DFT results

## rhombohedral Ce₁₅B₈N₂₅ (R-3c, No. 167)
BLYP results
net spin moment: 0.18 μ_B/atom

## orthorhombic CeRhAs (Pnma, No. 62)
optB86b-vdW results
net spin moment: 0.00 μ_B/atom

## Ni2ZrAl (Fm-3m)
r²SCAN+D4 results
net spin moment: 0.00 μ_B/atom

## Ti4O7 (P-1)
vdW-DF-cx results
net spin moment: 0.07 μ_B/atom

## orthorhombic Eu₃Sb₄S₉ (Pnma, No. 62)
r²SCANh results
net spin moment: 1.31 μ_B/atom

## gamma′-Fe₄N (Pm-3m, No. 221)
r²SCAN+D4 results
net spin moment: 2.17 μ_B/atom
measured: saturation moment per atom = 1.78 μB

## tetragonal Mn₂B (I4/mcm, No. 140)
HSE06 hybrid DFT results
net spin moment: 2.30 μ_B/atom

## cubic Eu₃S₄ (I-43d, No. 220)
r²SCAN+rVV10 results
net spin moment: 2.71 μ_B/atom

## half-Heusler TiCoSb (F-43m, No. 216)
HSEsol results
net spin moment: 0.00 μ_B/atom

## Lu (P63/mmc)
BLYP results
net spin moment: 0.00 μ_B/atom

## rhombohedral Ba₃Cr₂O₈ (R-3m, No. 166)
PBE+D3 results
net spin moment: 0.15 μ_B/atom

## trigonal MnBr₂ (P-3m1, No. 164)
vdW-DF2 results
remark: in its own antiferromagnetic order
net spin moment: 0.00 μ_B/atom

## GdRh (Pm-3m)
HSEsol results
net spin moment: 3.45 μ_B/atom
measured: GdRh (phase not stated): saturation moment per atom = 3.3 μB (4.2 K)

## body-centered cubic V
DFT-LDA results
net spin moment: 0.00 μ_B/atom

## CrS (C2/c)
BLYP results
remark: in its own antiferromagnetic order
net spin moment: 0.00 μ_B/atom

## C40 NbSi₂ (P6₂22, No. 180)
BLYP results
net spin moment: 0.00 μ_B/atom

## L12-ordered CrPt₃
vdW-DF2 results
remark: in its own antiferromagnetic order
net spin moment: 0.00 μ_B/atom
measured: saturation moment per atom = 0.545 μB (Cu3Au type, 0 K, ordered state)

## α-USi₂
vdW-DF3-opt2 results
remark: in its own antiferromagnetic order
net spin moment: 0.00 μ_B/atom

## Th3P4-type La₃Se₄
r²SCANh results
net spin moment: 0.00 μ_B/atom

## CeWO4Cl (Pc)
B3LYP results
net spin moment: 0.14 μ_B/atom

## V5Si3 (I4/mcm)
HSEsol results
net spin moment: 0.00 μ_B/atom

## hexagonal Nd₃Ni₁₃B₂ (P6/mmm, No. 191)
DFT (PBE) results
remark: in its own antiferromagnetic order; 4f moments left out
net spin moment: 0.00 μ_B/atom
measured: Nd3Ni13B2 (phase not stated): saturation moment per atom = 0.381 μB (4.2 K, at 9 T)

## rhombohedral Ni₃TeO₆ (R3, No. 146)
HSE06+D3 results
remark: D3 may have made this false; in its own antiferromagnetic order
net spin moment: 0.00 μ_B/atom

## tetragonal La₃Si₂ (P4/mbm, No. 127)
vdW-DF2 results
net spin moment: 0.00 μ_B/atom